First-principles data

ordered In$_{0.75}$Al$_{0.25}$P$_{0.75}$Sb$_{0.25}$ (Amm2, orthorhombic) by DFT-PBE -> aggregate shear-wave velocity V$_S$ 2.591 km/s, Debye temperature (elastic) 285.4 K